1. Co2GaGe2 (space group P-3m1, No. 164), neutral gallium interstitial, supercell size: 30 atoms, reference: pure elements: DFT (LDA) (remark: doubtful: it includes the strain energy of another functional's geometry) defect formation energy 2.06 eV
2. BaTi4O6 (space group P4/mmm, No. 123), neutral titanium-site vacancy (4-fold site), supercell size: 33 atoms, reference: pure elements: DFT-HSE06 (remark: doubtful: it includes the strain energy of another functional's geometry) defect formation energy 2.65 eV
3. InGa6P2As5 (space group Cm, No. 8), neutral gallium-site vacancy (site 6 of 6), supercell size: 42 atoms, reference: pure elements: DFT-HSE06 (remark: doubtful: it includes the strain energy of another functional's geometry) defect formation energy 4.41 eV
4. Ba2S (space group P4/nmm, No. 129), neutral barium-site vacancy (13-fold site), 24-atom supercell, S-rich conditions: DFT-r2SCAN defect formation energy -1.10 eV
5. Cd2HgSeTe2 (space group Cm, No. 8), neutral cadmium-site vacancy (next to 2 Se and 2 Te), supercell size: 36 atoms, reference: pure elements: DFT-PBEsol defect formation energy 2.32 eV
6. SnPtS2Te2 (space group Pm), neutral S interstitial, 24-atom cell, from the pure elements: mBEEF (remark: doubtful: it includes the strain energy of another functional's geometry) defect formation energy 1.19 eV
7. MgCuSb (space group Cmc2_1, No. 36), neutral lithium at an interstitial site, supercell size: 24 atoms, reference: pure elements: rVV10 (remark: doubtful: it includes the strain energy of another functional's geometry) defect formation energy 0.39 eV
8. Ca2Ir4ZnGa3 (space group P-4m2), neutral Ga vacancy (4-fold site), 30-atom cell, from the pure elements: PET-OMat-S (machine-learned potential) defect formation energy 2.56 eV
9. Ba3CaAu (space group Pm-3m, No. 221), neutral calcium-site vacancy, supercell size: 35 atoms, reference: pure elements: DFT-HSE06 (remark: doubtful: it includes the strain energy of another functional's geometry) defect formation energy 0.43 eV
10. Hf4TaC3N2 (space group Cm), neutral N-on-C antisite (next to 5 Hf and 1 Ta), 30-atom cell, from the pure elements: DFT-PBEsol defect formation energy -1.53 eV
11. Hf2TiTaN (space group P4/mmm, No. 123), neutral hafnium-site vacancy, supercell size: 40 atoms, reference: pure elements: WC (remark: doubtful: it includes the strain energy of another functional's geometry) defect formation energy 4.45 eV
12. BaSrZn2SiSn (space group P3m1), neutral Zn interstitial, 24-atom cell, from the pure elements: OFR2 (remark: doubtful: it includes the strain energy of another functional's geometry) defect formation energy 0.77 eV
13. Nb5S2 (space group I4/mmm, No. 139), neutral oxygen at an interstitial site, 35-atom supercell, Nb-rich conditions: DFT-HSE06 (remark: doubtful: it includes the strain energy of another functional's geometry) defect formation energy -2.85 eV
14. SrScSb (space group I4/mmm), neutral Sb vacancy, 30-atom cell, from the pure elements: DFT-HSE06 (remark: doubtful: it includes the strain energy of another functional's geometry) defect formation energy 4.33 eV
15. Hf3TaS7Se (space group P3m1), neutral Hf vacancy (site 3 of 3), 36-atom cell, from the pure elements: r2SCAN-L (remark: doubtful: it includes the strain energy of another functional's geometry) defect formation energy 7.22 eV
16. Sc4CdZnO8 (space group F-43m), neutral Cd-on-Sc antisite, 28-atom cell, from the pure elements: DFT-PBEsol defect formation energy 8.04 eV